When scheelite-type yttrium arsenate is calculated with DFT-LDA, the enthalpy of formation is -2.73 eV/atom.
We ran DFT (PBEsol) on intermetallic Ti6Li2ZnSn3 (C2/m, No. 12) and found that its enthalpy of formation is -0.25 eV/atom.
When Al1 Bi3 Ga3 In1 Sb2 (P1, No. 1) is calculated with PET-OMat-S (machine-learned potential), the enthalpy of formation is -0.01 eV/atom.
When Hf2PdCu (P4/mmm) is calculated with PET-OMAD-S (machine-learned potential), the enthalpy of formation is -0.37 eV/atom.